Q: What does ωB97X-D3(BJ) give for an intermediate of the gas-phase ligand exchange Mo(CH2CHCH2)Cp(CO)2 + AlH(CH3)2 → MoHCp(CO)2 + Al(CH2CHCH2)(CH3)2 (singlet, with both the old and the new bonds)?
A: The length of the Mo–C bond that is cleaved in the reaction is 2.29 Å, the Mayer bond order of the Mo–C bond broken in the reaction is 1.24, the length of the Al–H bond that is cleaved in the reaction is 1.77 Å, the Mayer bond order of the Al–H bond broken in the reaction is 0.26, the r(Mo–H) for the bond made in the reaction is 1.75 Å and the Mayer bond order of the new Mo–H bond made by the reaction is 0.62.

Q: What does ωB97X-D3(BJ) give for the gas-phase ligand exchange MoHCp(CO)3 + Al(CH3)3 → MoH(CH3)(CO)3 + Al(CH3)2Cp?
A: The distance between the Mo and C atoms of the reacting bond in the first reactant is 2.31 Å, the Mo-C Mayer BO (reacting bond, reactant 1) is 1.96, the Hirshfeld stockholder charge of the first reactant's molybdenum atom is 0.30 e, the R_Al–C (reacting bond in reactant 2) is 1.96 Å, the Mayer bond index for the Al-C bond that reacts in the second reactant is 1.05 and the Al Hirshfeld charge (reactant 2) is 0.59 e.